Calculated properties

(010) Zn₂CdS₃ surface (Cc), 17.6 Å thick film by DFT (r2SCAN) => ionization energy 6.21 eV
Pb2SeTe (C2/m), (010) surface, 11.1 Å film by DFT-LDA (remark: doubtful: it includes the strain energy of another functional's geometry) => surface energy per unit area 0.51 J m-2
AlCuAuMn (F4̄3m) by MACE-MPA-0 (machine-learned potential) => Hill shear modulus 29.43 GPa, E_Hill 81.86 GPa, c11 134.9 GPa, c12 119.9 GPa, c44 66.28 GPa, isotropic Poisson ratio (VRH) 0.391
Bi₃SnAu₃, (101̄1) thin film, ~14 Å thick, indexed on the ordered crystal's axes, outermost Bi replaced by Sb by DFT (PBEsol) => DOS near E_F (about ±0.2 eV) 0.397 states/eV per atom
MnMo₂V₆ (C2/m) by DFT (PBEsol) => Debye temperature Θ_D from the average sound velocity 405.1 K
(101̄1) ThNa₂As₂ surface (P3̄m1), 17.2 Å thick film by hybrid DFT (HSE06) => avg. NN distance r_NN 2.862 Å, separation of the film's two opposite outermost atomic planes 16.43 Å, minimum nearest-neighbour distance 2.668 Å
Zn₇PtSr₂ (P4̄m2), neutral interstitial Xe (Xeᵢ), 30-atom host supercell by optB88-vdW => DOS near E_F (about ±0.4 eV) 0.452 states/eV per atom
B11 AgTi (P4/nmm) by r²SCAN+SOC (remark: doubtful) => DOS near E_F (about ±0.2 eV) 0.494 states/eV per atom, ⟨v_F⟩ 2.727 10⁵ m/s
(101) CuAg surface (P4/nmm), 8.3 Å thick film by EAM (force field) => surface energy per unit area 1.15 J m-2
(101̄0) Ca₂SrO₃ surface (P3̄m1), 9.0 Å thick film by TPSS => ionization energy 2.76 eV
GaZnMg₆ (Fmmm) by r²SCAN+SOC => DOS near E_F (about ±0.4 eV) 0.360 states/eV per atom
(100) Ru₂V₅ surface (C2/m), 4.6 Å thick film by DFT (r2SCAN) => WF 4.08 eV
WTi3O8 (P2/m), neutral W-on-Ti antisite (site 1 of 2), 24-atom cell by DFT (r2SCAN) => mean outward NN displacement Δr around the defect -0.010 Å
HfS₂Br₂ (C2/m) by HSE06+D3 => computed electronic band gap 2.61 eV
(010) Ca₂RhGeSn surface (C2/m), 4.4 Å thick film by r²SCAN+D3(BJ) => DOS near E_F (about ±0.2 eV) 0.750 states/eV per atom
SmCoSb2 (P4/nmm) by DFT (r2SCAN) => cell volume per atom 23.9 Å^3/atom
FeCo5 (Cmmm), (010) surface, 5.3 Å film by DFT (PBEsol) => surface energy per unit area 3.03 J m-2
Ga₅Mn₂ (P4/mbm), Ni-for-Mn substitution (Ni_Mn), substituted fraction x = 1/12 by DFT (PBEsol) => substitution energy E_sub 0.01 eV
TiCa₄N₄ (P1̄), Ta-for-Ti substitution (Ta_Ti), substituted fraction x = 1/4 by MACE-MPA-0+D3(BJ) (machine-learned potential) => substitution energy E_sub -0.23 eV
N₂H₃I₃ (P2₁/m), Ge-for-N substitution (Ge_N) (4-fold site), substituted fraction x = 1/8 by DD-PBE0 => computed widest DOS gap near the Fermi level E_F 0.764 eV, computed energy gap between occupied and unoccupied states 0.435 eV, total spin magnetic moment of the cell 1 μ_B, largest local spin magnetic moment μ_spin 0.289 μ_B
Pt₂₂Al₂Rh₃ (P1), dopants far apart by DFT (r2SCAN) => shortest Al–Al distance 4.793 Å
TaNa₂CsS₄ (I4̄2m), Pb-for-Na substitution (Pb_Na), substituted fraction x = 1/8 by hybrid DFT (HSE06) => computed widest DOS gap near the Fermi level E_F 2.088 eV, computed energy gap between occupied and unoccupied states 1.090 eV, total spin magnetic moment of the cell 1 μ_B, largest local spin magnetic moment μ_spin 0.312 μ_B
Cu₅Au (Cmmm), neutral Au-site vacancy (V_Au), 36-atom host supercell by DFT (r2SCAN) => DOS near E_F (about ±0.4 eV) 0.295 states/eV per atom
Pd₆Y₂Si (R3̄m) by SOGGA11 (remark: doubtful: it includes the strain energy of another functional's geometry) => E_form -0.91 eV atom⁻¹